According to r²SCAN, Co in place of Ti at the interface of C54-TiSi2(111) on Si(001) (0.56×10¹⁴ per cm²) (remark: an idealized interface; this method failed its lab check) has a segregation energy (from the interior of C54-TiSi2) of -1.51 eV and a shift of the electron barrier (doped less clean) of 0.07 eV.